Simulation summary

PN5S3F2 (R3m) | r2SCAN+rVV10 | shear modulus G: 8 GPa | modulus of elasticity: 20 GPa
LiSn (Fd-3m), (3 3 1)-oriented surface | r2SCAN+rVV10 | γ_surf: 0.21 J/m2